With DFT (r2SCAN), we obtain for BeLiPSi$_{2}$ (space group #156) (temperature: 300, carriers: holes, doping: 19) a longitudinal (P-wave) modulus fed into AMSET of 180 GPa.